DFT results

Si(110), each top Si atom capped by one H, after adsorption of 4.8 HF nm⁻², 1.25 nm^2 surface supercell
functional: RPBE//r2SCAN+rVV10
remark: a rebuilt layer, which a real surface needn't reach; r2SCAN+rVV10 missed its lab check on level shifts
surface-modification-induced change in vacuum level relative to the electrostatic potential at the slab center: 0.60 eV

HF/hydroxylated In₂O₃(111) (bixbyite, 3.4 HF per nm² adsorbed on a surface with 3.4 bridging OH per nm²), 1.78 nm^2 surface supercell
functional: rev-vdW-DF2//r2SCAN+rVV10
remark: a rebuilt layer, which a real surface needn't reach
surface-modification-induced change in vacuum level relative to the electrostatic potential at the slab center: 1.50 eV

initially adsorbate-free monoclinic HfO₂(001) (restructured, HBr uptake of 8.5 molecules nm⁻²), 1.05 nm^2 surface supercell
functional: rev-vdW-DF2//r2SCAN+rVV10
remark: a rebuilt layer, which a real surface needn't reach
surface-modification-induced change in vacuum level relative to the electrostatic potential at the slab center: 0.59 eV

hydroxylated anatase TiO₂(001) surface bearing 4.7 terminal OH/nm², after 4.7 OH/nm² were substituted by Br, 1.28 nm^2 surface supercell
functional: r2SCAN+rVV10
surface-modification-induced change in vacuum level relative to the electrostatic potential at the slab center: 0.68 eV

F-modified α-Al₂O₃(0001) with 15.3 nm⁻² bridge-bonded F, after 2:1 F-for-O substitution of 0.7 O nm⁻², 1.37 nm^2 surface supercell
functional: HSE06//r2SCAN+rVV10
remark: a rebuilt layer, which a real surface needn't reach
surface-modification-induced change in vacuum level relative to the electrostatic potential at the slab center: -0.01 eV

reconstructed clean β-Ga₂O₃(010) surface after replacement of 5.1 O atoms per nm² with 2 F each, 1.37 nm^2 surface supercell
functional: rev-vdW-DF2//r2SCAN+rVV10
remark: a rebuilt layer, which a real surface needn't reach
surface-modification-induced change in vacuum level relative to the electrostatic potential at the slab center: 0.12 eV

β-Si₃N₄(101̄0) after 0.8 exchange reactions per nm² on the bare surface, each replacing 2 N with 3 O, 1.32 nm^2 surface supercell
functional: rev-vdW-DF2//r2SCAN+rVV10
remark: a rebuilt layer, which a real surface needn't reach
surface-modification-induced change in vacuum level relative to the electrostatic potential at the slab center: -0.41 eV

AlN(101̄0), starting from the clean surface, with 4.3 N per nm² each exchanged for 3 Cl, 0.93 nm^2 surface supercell
functional: RPBE//r2SCAN+rVV10
remark: a rebuilt layer, which a real surface needn't reach
surface-modification-induced change in vacuum level relative to the electrostatic potential at the slab center: 1.96 eV

initially clean Ge(100)-p(2×2) with buckled dimers after adsorption of 6.3 Br atoms per nm², 1.28 nm^2 surface supercell
functional: rev-vdW-DF2//r2SCAN+rVV10
remark: r2SCAN+rVV10 missed its lab check on level shifts
surface-modification-induced change in vacuum level relative to the electrostatic potential at the slab center: 1.07 eV